Calculated properties

crystal & case & theory & remark & result \\
\hline
interstitial O near the interface of SiO2 on the polar faces of Al0.25Ga0.75N & 2.4 Å into the Al0.25Ga0.75N from interface 2, the N face, (000-1), of Al0.25Ga0.75N against SiO2, bonded to 2 Al + 2 Ga at charge +2, bonded to 2 Al + 1 Ga at charge -2 & HISS & one site in one model; includes a wider rearrangement of the stack; not converged with the cell's size; an unsure charge correction; the same calculation in HSE06 missed its lab check & defect transition level (0/-2) above E$_V$ of Al$_{0.25}$Ga$_{0.75}$N 2.83 eV \\
near-interface interstitial H atom in the Al$_2$O$_3$-on-Al$_{0.25}$Ga$_{0.75}$N(0001) stack & depth 0.9 Å in Al$_{0.25}$Ga$_{0.75}$N from interface 2 (N-polar (000$\bar{1}$) Al$_{0.25}$Ga$_{0.75}$N/Al$_2$O$_3$), q = +1: bonded to 1 N, q = -1: bonded to 2 Al & HISS & one site in one model; its depth differs with its charge; the same calculation in HSE06 missed its lab check & defect transition level (+1/-1) above E$_V$ of Al$_{0.25}$Ga$_{0.75}$N 3.81 eV \\
a Ga vacancy with added 2 H near the interface of Si3N4 on the polar faces of Al0.25Ga0.75N & 3.2 Å into the Al0.25Ga0.75N from interface 1, the metal face, (0001), of Al0.25Ga0.75N against Si3N4 & HSE06 & one site in one model; this method missed its lab check & defect transition level (+2/+1) above E$_V$ of Al$_{0.25}$Ga$_{0.75}$N 0.31 eV; defect transition level (+1/0) above E$_V$ of Al$_{0.25}$Ga$_{0.75}$N 0.51 eV; defect transition level (0/-1) above E$_V$ of Al$_{0.25}$Ga$_{0.75}$N 1.51 eV \\